DFT results

Calculations on vanadium replacing Hf in m-HfO2 (charge -2, spin 3/2, about C1 symmetry, nucleus: O with 2 Hf at 1.98 to 2.06 Å and 1 V at 2.15 Å, 2.15 Å from the atom with the most spin) with HSE06 hybrid DFT yield a l = 1 component of the spin population in the atom's PAW sphere of -0.003 electrons.
With HSE06 hybrid DFT, we obtain for a F_{O}-Al_{Zr} pair in m-ZrO2 (charge +1, spin 1/2, on the O site with 3 Zr at a mean 2.09 Å, about C1 symmetry, nucleus: O with 3 Zr at 2.05 to 2.17 Å, 2.74 Å from the atom with the most spin) (remark: a lower, rearranged state exists) a l = 1 component of the spin population in the atom's PAW sphere of 0.041 electrons.
With HSE06 hybrid DFT, we obtain for C on Al's site next to La on Al's site in α-Al2O3 (R-3c) (charge +2, spin 1/2, about C1 symmetry, nucleus: O with 4 Al at 1.85 to 1.98 Å, 4.83 Å from the atom with the most spin) a l = 1 component of the spin population in the atom's PAW sphere of 0.015 electrons.